Crystal & Space group & Method & Formation enthalpy [eV/atom] & expt. \\
\hline
Hf4 Ir3 Mo1 & I4/mmm & DFT-r2SCAN & -0.87 & - \\
Cs1 Ga1 O2 & Fd$\bar{3}$m & DFT-r2SCAN & -1.96 & - \\
ZrRu2 & P63/mmc & DFT-r2SCAN & -0.40 & - \\
Mg16 O1 S7 Se8 & I$\bar{4}$2m & r²SCANh & -1.63 & - \\
As1 Mg1 P1 Si1 & I2$_{1}$2$_{1}$2$_{1}$ & DFT-r2SCAN & -0.47 & - \\
Cr4Al13Si4 & F-43m & DFT-r2SCAN & -0.12 & - \\
CaC2-type barium peroxide & - & DFT-r2SCAN & -2.09 & formation enthalpy -629.7 kJ/mol (298 K) \\
Ir2NiSi & I4/mcm & DFT-r2SCAN & -0.44 & - \\